With PBEsol + transition-state theory with r2SCAN vibrations, we obtain for the molybdenum adatom on the silicon-terminated (101) face of MoSi2 in the C11b structure (ideal bulk truncation, energetically most favorable termination) (remark: the same calculation in r2SCAN missed its lab check on pure metals' adatoms; this ideal face wouldn't be stable in equilibrium; may not be converged with the cell's size) a log₁₀ δD (surface mass transport, cm³/s, 100 °C, along [010], stoichiometric) of -49.5, a log₁₀ δD (surface mass transport, cm³/s, 300 °C, along [010], stoichiometric) of -35.3 and a log₁₀ δD (surface mass transport, cm³/s, 400 °C, along [010], stoichiometric) of -31.4.